First-principles data

* KAsHf2O6 [Amm2]: GLLB-SC electron effective mass 1.98 m₀
* BaAgAlF6 [P312]: r2SCAN meta-GGA electron effective mass 0.62 m₀